tetragonal ordered Rb0.5Na0.5Bi (P4/mmm)
functional: r2SCAN+rVV10, from the optical spectrum
conduction-electron plasma energy: 6.47 eV

monoclinic FSb2SeSr (P21/m)
functional: r2SCAN, from the optical spectrum
conduction-electron plasma energy: 1.41 eV

Li2InSn2 (I4/mmm)
functional: r2SCAN, from the optical spectrum
conduction-electron plasma energy: 7.67 eV

orthorhombic B4HfW2 (Immm), wavelength: 450, thickness: 10
functional: PBEsol, from the optical spectrum
conduction-electron plasma energy: 5.82 eV

trigonal PdSeTe (P3m1)
functional: r2SCAN+rVV10, from the optical spectrum
conduction-electron plasma energy: 5.04 eV

orthorhombic AsMgNi (Pnma)
functional: r2SCAN, from the optical spectrum
conduction-electron plasma energy: 3.82 eV

ScSn2 (I41/amd)
functional: r2SCAN, from the optical spectrum
conduction-electron plasma energy: 4.30 eV

rhombohedral N3O3Re2Sr2 (R-3m)
functional: r2SCAN, from the optical spectrum
conduction-electron plasma energy: 5.40 eV